Task: estimate the HSE06 result for a Si dangling bond (backed by three O) with added NH2 near the interface of SiO2 on Si(001) (3.1 Å into the amorphous SiO2 from interface 1) (remark: one site in one model; the site was built around H, so may be tight; a lower structure may be missing; not checked against measurements).
Answer: binding energy with respect to a gas-phase NH$_2$ radical, positive when bound, with charge q = 0 before and after 5.27 eV, binding energy (positive if bound) relative to a free NH2 radical (Fermi level at the VBM of Si) 5.01 eV, binding energy (positive if bound) relative to a free NH2 radical (Fermi level at mid-gap of Si) 5.27 eV and binding energy (positive if bound) relative to a free NH2 radical (Fermi level at the CBM of Si) 5.27 eV